{"formula": "Cr1 S8 W3", "sg": "P-6m2, no. 187", "xc": "r2SCAN+rVV10", "log moment slope with log volume": 0.57, "hydrostatic bulk modulus [GPa]": 36.5}
{"formula": "Au3 Pd4 V2", "sg": "C2/m, no. 12", "xc": "r²SCAN", "log moment slope with log volume": 1.31, "hydrostatic bulk modulus [GPa]": 163}